{"compound": "Mo", "space_group": "Im-3m", "system": "(110) cleavage, interlayer spacing 2.23 Å at the cleavage plane", "method": "r²SCAN", "rigid separation energy (at a rigid opening of 0.15 Å) [J/m²]": 0.181, "rigid separation energy (at a rigid opening of 0.3 Å) [J/m²]": 0.572, "rigid separation energy (at a rigid opening of 0.45 Å) [J/m²]": 1.092, "rigid separation energy (at a rigid opening of 0.6 Å) [J/m²]": 1.669, "rigid separation energy (at a rigid opening of 0.8 Å) [J/m²]": 2.443, "rigid separation energy (at a rigid opening of 1.05 Å) [J/m²]": 3.326}
{"compound": "Cu", "space_group": "Fm-3m", "system": "(111) cleavage with B occupying interstitial sites on the fracture plane, 4.52 B atoms/nm² (1 per 4 primitive surface cells), charge-neutral supercell, cleaved between atomic layers 2.06 Å apart", "method": "r²SCAN", "rigid separation energy (at a rigid opening of 2.2 Å) [J/m²]": 3.276, "rigid separation energy (rigidly separated, far apart) [J/m²]": 3.584}
{"compound": "TiN", "space_group": "Fm-3m", "system": "(100) cleavage, both surfaces Ti–N terminated, initial interplanar distance 2.12 Å at the cleavage plane", "method": "r²SCAN", "rigid separation energy (at a rigid opening of 0.15 Å) [J/m²]": 0.197, "rigid separation energy (at a rigid opening of 0.3 Å) [J/m²]": 0.616, "rigid separation energy (at a rigid opening of 0.39 Å) [J/m²]": 0.901, "rigid separation energy (at a rigid opening of 0.45 Å) [J/m²]": 1.093, "rigid separation energy (at a rigid opening of 0.6 Å) [J/m²]": 1.548, "rigid separation energy (at a rigid opening of 0.8 Å) [J/m²]": 2.074}
{"compound": "Al", "space_group": "Fm-3m", "system": "decohesion at a (111) layer of nickel atoms substituting for aluminum, 3.63 Ni atoms/nm² (1 per 4 primitive surface cells), charge-neutral supercell, cleaved between atomic layers 2.30 Å apart", "method": "r²SCAN", "rigid separation energy (at a rigid opening of 2.2 Å) [J/m²]": 1.943, "rigid separation energy (rigidly separated, far apart) [J/m²]": 2.155}
{"compound": "Si", "space_group": "Fd-3m", "system": "decohesion at a (100) layer of bismuth atoms substituting for silicon, 1.69 Bi atoms/nm² (1 per 4 primitive surface cells), charge-neutral supercell, cleaved between atomic layers 1.36 Å apart", "method": "r²SCAN", "rigid separation energy (at a rigid opening of 2.2 Å) [J/m²]": 3.554, "rigid separation energy (rigidly separated, far apart) [J/m²]": 3.851}
{"compound": "Co", "space_group": "P63/mmc", "system": "decohesion at a (0001) layer of sulfur atoms substituting for cobalt, 4.78 S atoms/nm² (1 per 4 primitive surface cells), charge-neutral supercell, cleaved between atomic layers 1.98 Å apart", "method": "GGA-PBEsol", "rigid separation energy (at a rigid opening of 0.25 Å) [J/m²]": 0.346, "rigid separation energy (at a rigid opening of 0.45 Å) [J/m²]": 0.880, "rigid separation energy (at a rigid opening of 0.5 Å) [J/m²]": 1.023, "rigid separation energy (at a rigid opening of 0.65 Å) [J/m²]": 1.449, "rigid separation energy (at a rigid opening of 0.9 Å) [J/m²]": 2.091, "rigid separation energy (at a rigid opening of 1.4 Å) [J/m²]": 2.999}
{"compound": "LiNbO3", "space_group": "R3c", "system": "(01-12) cleavage, LiNbO3 prototype, cleavage through the 0.98 Å interlayer gap, complementary Li and O terminations", "method": "r²SCAN", "rigid separation energy (at a rigid opening of 1.05 Å) [J/m²]": 1.629, "rigid separation energy (at a rigid opening of 1.4 Å) [J/m²]": 2.015, "rigid separation energy (at a rigid opening of 1.9 Å) [J/m²]": 2.346, "rigid separation energy (at a rigid opening of 2.6 Å) [J/m²]": 2.556, "rigid separation energy (at a rigid opening of 3.6 Å) [J/m²]": 2.648}
{"compound": "HfO2", "space_group": "P21/c", "system": "(010) cleavage, baddeleyite polymorph, lattice parameters a < b < c, monoclinic angle 100°, split between atomic planes spaced by 0.08 Å to give two oxygen-terminated surfaces", "method": "r²SCAN", "rigid separation energy (at a rigid opening of 0.15 Å) [J/m²]": 0.207, "rigid separation energy (at a rigid opening of 0.3 Å) [J/m²]": 0.709, "rigid separation energy (at a rigid opening of 0.45 Å) [J/m²]": 1.362, "rigid separation energy (at a rigid opening of 0.55 Å) [J/m²]": 1.829, "rigid separation energy (at a rigid opening of 0.6 Å) [J/m²]": 2.063, "rigid separation energy (at a rigid opening of 0.8 Å) [J/m²]": 2.963}